1. a-In–Ga–Zn–O with cation ratio In:Ga:Zn = 3:1:1, O atom (bonded to 3 In; to 4 In without the defect; 3.29 Å from the defect) at an O vacancy holding two H (charge 0; as two H on metals; the missing O was bonded to 3 In and 1 Ga; nearest metals Ga at 1.8 Å, In at 2.3 Å, In at 2.7 Å, In at 2.7 Å and In at 3.4 Å): LAK on r2SCAN geometries (remark: such values missed their lab check; a learned potential made the glass; the sign means little, as η is near 1) electric quadrupole coupling constant C_Q of the O-17 nucleus 4.42 MHz
2. diamond cubic Si, S_Si–O_i complex, charge +1, C1 symmetry, local vibrational mode: the 2nd highest of 2, mainly a stretch of Si-O: DFT-r2SCAN ν_harm(¹⁸O) − ν_harm(¹⁶O) for isotopic substitution of the defect O -3.9 cm^-1
3. aqueous oxidation of the Si-Si bond of Si(OSiH3)2(SiH3)-SiH3 (a cluster model of silicon under its native oxide) by peracetic acid, stepwise oxidation mechanism, 3 additional explicit waters, etchant concentration 1 mol/L: ωB97M-V/SMD//B3LYP-D4 (remark: this method missed its lab check) Gibbs free energy of activation ΔG‡ at 25 °C for the greatest climb from the reactants or any previously reached minimum 88.1 kJ/mol, log10 of the Eyring rate constant per bond (s⁻¹) at 25 °C and 1 M etchant -2.6, log10 of the dilute-limit bimolecular TST rate constant per bond in M⁻¹ s⁻¹ at 25 °C -2.6
4. layered hexagonal (held flat) AlN with Be on 12.5% of the cation sites and Si on 12.5% of the cation sites, stress-free, one quasi-random Al36Be6Si6N48 cell: DFT (LDA) (remark: not checked against measurements) a-axis lattice parameter 3.212 Å, c-axis length 4.111 Å
5. polar orthorhombic (Pca21) Hf0.5Zr0.5O2 with Ce on 12.5% of the cation sites, (001) film at -2% biaxial strain, one quasi-random Hf14Zr14Ce4O64 cell: r2SCAN+rVV10 mean net Bader charge of Ce 2.41 e, mean net Bader charge of Hf 2.72 e, mean net Bader charge of Zr 2.68 e, mean net Bader charge of O -1.33 e
6. gaseous NEtMe, name: ethylmethylaminyl radical: B2GP-PLYP-D3(BJ)//ωB97X-D3(BJ) (remark: not checked against measurements) adiabatic ionization energy (rearranged cation) 5.17 eV, VEA 0.38 eV, anion vertical detachment energy 0.64 eV
7. CuAl2 (space group I4/mcm), free-standing 1.35 nm diameter [110] nanowire, 84 atoms per repeat, as Al56Cu28: DFT-r2SCAN broken-bond fraction of the ideal bulk-truncated structure (bulk bonds ≤ 3.06 Å) 18 %, ratio of undercoordinated to total atoms Nuc/N_tot for the ideal bulk truncation 60 %
8. gas-phase NbCl5 + Al(CH3)3 ligand-exchange product complex before dissociation into Nb(CH3)Cl4 and Al(CH3)2Cl, multiplicity: singlet: ωB97M-V//ωB97X-D3(BJ) (remark: not checked against measurements) enthalpy at 298 K with respect to the infinitely separated reactants -130.0 kJ/mol
9. Ge (space group P63/mmc), substitutional selenium atom occupying the germanium site at the (0001) stacking fault of type I3 (T2), q = 0: r2SCAN (VASP) selenium Bader net charge at the nearest site to the fault plane -0.5 e, d_min(Se–Ge) at the site closest to the fault plane 2.611 Å, off-center displacement of Se at the site closest to the fault plane 0.01 Å, selenium Bader net charge away from the fault (bulk-like site) -0.5 e, shortest nearest-neighbour distance d(Se–Ge) at a site remote from the fault 2.623 Å, distance of the Se atom from its ideal site in the bulk-like region far from the fault 0.01 Å
10. Ru(C6H6)(chd) adsorbed on Ru(0001) precovered with 7.5 H per nm², 1.59 nm² cell, chd: 1,3-cyclohexadiene: r2SCAN+rVV10//rev-vdW-DF2 (remark: the same calculation in rev-vdW-DF2 missed its lab check on clean surfaces) adsorption energy E_ads (negative = bound) -1.99 eV, change in adsorption energy relative to the clean surface (positive = weaker binding) 0.16 eV
11. substitutional tin (Sn_Ga) near the interface in an amorphous HfO2-on-InGa3Zn2O8 stack, both layers amorphous, 6.3 Å deep in a-InGa3Zn2O8, measured from interface 1: TASK (remark: one site in one model; shallow levels aren't counted) stable charge state across the a-InGa3Zn2O8 band gap 1 e
12. free-standing h-BN monolayer with one hexagonal ring removed and its 6 rim atoms each terminated with one H, plus one Ga adatom, at its most stable site: r2SCAN+rVV10 distance from the sheet's mid-plane 2.17 Å, Bader charge on the Ga atom 0.26 e, Hirshfeld magnetic moment of Ga 0.53 Bohr magnetons, total spin magnetic moment 1 Bohr magnetons, nearest-neighbour Ga–N distance 2.49 Å, nearest-neighbour Ga–B distance 2.50 Å
13. polar o-phase ZrO2 with Ge on 6.25% of cation sites, the dopants occupying neighbouring cation planes one after another, perpendicular to the Pca2_1 c axis, Zr30Ge2O64 cell relaxed to zero stress, spatially uniform P reversal passing through the tetragonal configuration: r2SCAN+rVV10 (remark: this method missed its lab check; the path passes a structure below both polar states; real films switch at far lower fields) theoretical intrinsic coercivity from the steepest slope of the polarization-reversal path, forward 8.4 MV/cm, intrinsic Ec from the steepest slope of the path (backward) 8.3 MV/cm
14. [OsO4(OH)2]2- in aqueous media, distorted octahedron, spin multiplicity 1: B3LYP-D4/C-PCM with no outer waters O–H bond length for the most positively charged H 0.968 Å, ZPE correction 100.4 kJ/mol, CN(Os) 6
15. amorphous Al2O3 with 7.2 OH per nm², reaction [C8H17S]* + MoCl5 → Cl* + [C8H17S]MoCl4 at a full inhibitor layer of 1-octanethiol (bound by OctSH + OH* → C8H17S* + H2O; 4.5 per nm²), 1.11 nm² cell: optB88-vdW//r2SCAN+rVV10 (remark: not checked against measurements; one patch of a glass that a learned potential made; the separated products may be too high; the slab has a lower form) net reaction energy with reactants and products at infinite separation 0.22 eV
16. an O vacancy near the interface of amorphous HfO2 on amorphous Al2O3, 0.5 Å into the amorphous HfO2 from interface 2, at a site bonded to 1 Al + 3 Hf: HISS (remark: one site in one model; a metastable level in HSE06; not converged with the cell's size; the same calculation in HSE06 missed its lab check) E(-1/-2) − EV, with EV of amorphous HfO2 4.51 eV